First-principles data

DD-PBE0 gives the N_O defect in a-In-Ga-Zn-O with a cation ratio of In:Ga:Zn = 1:1:2 (oxygen position formerly bound to one zinc (1.97 Å) and three indium atoms (2.12, 2.17, 2.30 Å)) (remark: a learned potential made the glass; not checked against measurements, and a related check on crystals missed; a single hole may be bound too weakly; one site in one model) an effective U parameter (correlation energy) of -0.29 eV.
r2SCAN with HSE06 band edges gives Ag on Ti's site in anatase TiO2 [I41/amd] (remark: a further charge may be stable) a highest stable defect charge state of 3 e and a minimum stable charge q_min of -3 e.
optB88-vdW//rev-vdW-DF2 gives the dissociation of adsorbed CH3CCHC(CH)O into adsorbed CH3CCHC(C)O and H on Mo(321) (remark: the same calculation in rev-vdW-DF2 missed its lab check) an energy barrier for the surface reaction from the adsorbed initial state of 0.37 eV.
PBEsol gives a random distribution of iridium vacancies in cubic IrAl [Pm-3m] (6.1 defects per 100 lattice sites, i.e. 12% of the Ir sublattice) a DOS at EF of 0.19 states/(eV atom).
HISS gives N on O's site in amorphous Ga-Zn oxide (Ga:Zn = 1:1) (at an O site originally bonded to Ga at 1.89 Å, Zn at 1.94 Å, Zn at 1.97 Å, Zn at 2.05 Å) (remark: a learned potential made the glass; not checked against measurements, and a related check on crystals missed; a single hole may be bound too weakly; one site in one model) an effective U parameter (correlation energy) of -0.08 eV.
B3LYP-D4/C-PCM with no outer waters predicts that the [In(H3SiO4)(H2O)5]2+ cation in aqueous media (octahedral, singlet, ligand bound by 1 O, protonated at O ×3; ligand, in any protonation state: silicate) has an interatomic distance from In to the ligand's O donor atom of 2.071 Å, a shortest In–OH2 bond length of 2.207 Å and a longest In–water bond distance of 2.243 Å.
r2SCAN-D4//ωB97X-D3(BJ) gives the gas-phase dissociative electron attachment e⁻ + In(CH2Ph)Cl2 → InCl2⁻ + CH2Ph (remark: not checked against measurements) an Eth (thermochemical, 0 K) of -1.33 eV.
scalar-relativistic LDA predicts that a pair of neutral Kr and Sn atoms in vacuum (lowest-energy state found, zero impact parameter, as a function of c.m. collision energy) (remark: not checked against measurements) has a distance of closest approach at 1000 eV of 0.679 Å and a distance of closest approach at 3000 eV of 0.4777 Å.
r2SCAN gives interstitial H in amorphous In-Ga-Sn-Zn oxide (In:Ga:Sn:Zn = 2:1:1:2) (charge +1, as a hydroxyl whose O is bonded to Zn at 1.91 Å, In at 2.29 Å, In at 2.36 Å, with the next O 1.82 Å from H) (remark: a learned potential made the glass; this method's wavenumbers just missed their lab check) a harmonic O–H stretch wavenumber of 3285 cm-1, a bond length d(O-H) of 0.986 Å and a H Bader charge of 0.61 e.
PBE0-D3(BJ)/SMD//B3LYP-D4 with 12 explicit outer waters predicts that the aqueous half-reaction [Ir(NH3)(H2O)5]⁴⁺ + e⁻ ⇌ [Ir(NH3)(H2O)5]³⁺ (remark: the method's mean absolute error on like measurements is 0.19 V) has a standard electrode potential relative to the standard hydrogen electrode (SHE) of 1.66 V.
scalar-relativistic MP2 predicts that a pair of neutral Ti and Ga atoms in vacuum (lowest electronic state found, relative to the separated-atom limit) (remark: not checked against measurements) has a V(r = 0.6 Å) of 631.8 eV, a V(r = 0.7 Å) of 368.7 eV, a V(r = 0.8 Å) of 230.0 eV, a V(r = 0.9 Å) of 147.9 eV, a V(r = 1 Å) of 95.38 eV and a V(r = 1.1 Å) of 61.04 eV.
RPBE//r2SCAN+rVV10 gives the etch step (*O)2SiF2 + Cl2(g) → (*O)SiClF2 + *OCl (Cl2 breaking the Si-O back bond) on hydroxylated (0001) surface of α-quartz SiO2 with 9.7 geminal Si-OH groups per nm² (supercell cross-section 1.44 nm²) (remark: not checked against measurements) an adsorption energy E_ads before reaction (negative = exothermic) of 0.06 eV.
ωB97X-D3(BJ) gives gaseous Si(NH2)3(N(CH3)2) a dipole moment μ of 0.53 D.
B3LYP-D4/C-PCM with no outer waters predicts that the [MoO2(H2O)4]2+ cation in aqueous media (dist. oct., spin mult. 1) has an O-H bond distance (most positive H) of 0.976 Å, a zero-point energy correction of 278.3 kJ mol⁻¹ and a CN of Mo of 6.
ωB97M-V//ωB97X-D3(BJ) predicts that the gas-phase electron-impact dissociative ionization TiF3(NH3) + e⁻ → NH3⁺ + TiF3 + 2e⁻ (remark: not checked against measurements) has an Eth (thermochemical, 0 K) of 11.14 eV.
HSE06 at r2SCAN's lattice predicts that C on O's site next to S on O's site in monoclinic HfO2 [P21/c] (charge +2, at a 3-fold site of O, C1 symmetry, atom: the defect's C, with 1 O, 1 S and 2 Hf as neighbours) (remark: the structure may be metastable in r2SCAN) has a highest single-atom vibrational wavenumber with all other atoms frozen of 775 cm-1.
HSE06 gives the silicon-antimony pair (Si_i–Sb_Si) in c-Si (charge 0, spin 1/2, about Cs symmetry, nucleus: Si with 4 Si at 2.29 to 2.44 Å, part of the defect, 3.05 Å from the atom with the most spin) (remark: the isotropic part lacks core polarization) a ²⁹Si principal hyperfine coupling constant (smallest in magnitude) of -0.01 MHz, a ²⁹Si A-tensor principal component of second-largest magnitude of 0.50 MHz and a ²⁹Si HF tensor principal value Aii (largest in magnitude) of -23.7 MHz.
r2SCAN+rVV10 gives cerium-doped HfO2, orthorhombic, space group Pbcn (No. 60), 3.12% cation-site doping (stress-free, Hf31CeO64 SQS supercell, one configuration) a volume/cation of 36.61 Å^3.
r2SCAN-D4//ωB97X-D3(BJ) gives gaseous TaOF (name: fluorooxotantalum) an Eel(S = 1) − Eel(S = 0) of 0.13 eV.
rev-vdW-DF2//PBE0-D3(BJ) predicts that the gas-phase reaction SiH3OCH3 → SiH3O + CH3 (remark: not checked against measurements) has a molar reaction enthalpy at 298 K of 381.4 kJ mol⁻¹.
LDA gives rock-salt MgO with 4 Be for Mg in 16 formula units (one quasi-random cell, (111) film at 0% biaxial strain, space group P1, pseudocubic axes a ≤ b ≤ c) (remark: the same calculation in r2SCAN+rVV10 missed its lab check; for one orientation of the dopants; r2SCAN+rVV10 missed a lab check of how strain shifts anatase's soft mode) an ω_soft (E ∥ a) of 387 cm-1, a soft TO mode frequency for E ∥ b of 387 cm-1, an ω_soft (E ∥ c) of 397 cm-1, a proportion of the ionic dielectric response along a arising from the soft phonon of 0.17, a soft-mode fraction of the ionic dielectric tensor component ε_ion,bb of 0.10 and a fraction of the c-axis ionic permittivity due to the soft mode of 0.08.
rev-vdW-DF2 predicts that an ordered monolayer of the phosphonic acid C12H27O3P (R-PO(OH)2 → RPO3H* + H*, R = dodecyl, H* on a surface anion) on bare (-111)-oriented monoclinic ZrO2 surface (areal density 2.25 nm⁻², 1-molecule supercell) (remark: not checked against measurements; protons moved, so the layer isn't quite the equation's product) has a ΔE_rxn per molecule (vs uncoated surface + gas, negative if favourable) of -4.15 eV and an area-normalized reaction energy with respect to the uncoated substrate and the vapor (negative values favorable) of -9.4 eV/nm².
rev-vdW-DF2//r2SCAN+rVV10 predicts that the reaction Sn* + F* + SiCl4(g) → SnCl* + SiFCl3(g) at a top Sn atom (originally bonded to 6 F) on (001) SnF4 surface (1.65 nm^2 surface supercell) (remark: not checked against measurements) has a ΔE of ligand uptake of -0.81 eV.
r2SCAN predicts that an H atom (neighbours Ga at 1.56 Å (which has 3 O), Ga at 1.95 Å (3 O); nearest O at 2.52 and 2.66 Å) at an O vacancy holding one H (charge 0; as H on metal; the missing O was bonded to 2 Ga and 1 Zn; nearest metals Ga at 1.7 Å, Zn at 1.9 Å, Ga at 1.9 Å, Ga at 2.9 Å and Zn at 3.5 Å) in amorphous 1:3:2 indium-gallium-zinc oxide (remark: not checked against measurements; a learned potential made the glass; this form is never the stable one in HSE06) has a Fermi contact term of the ¹H hyperfine interaction of 111 MHz, a smallest-magnitude eigenvalue of the ¹H hyperfine matrix of 103 MHz, a ¹H hyperfine interaction along the principal axis of second-strongest coupling of 105 MHz and a ¹H HFCC (largest-magnitude principal component) of 125 MHz.